Task: estimate the PBE result for rhombohedral Ca2F3Cl (R3m, rhombohedral) (remark: doubtful).
Answer: orientationally averaged effective hole mass (harmonic average) 2.020 m0

Q: What does LDA (VWN) give for the delta-AuSn (11-20) surface (P63/mmc, hexagonal) (t_film = 4.3 Å)?
A: The mean density of states in a window of roughly ±0.4 eV centred on E_F is 0.432 states/eV per atom.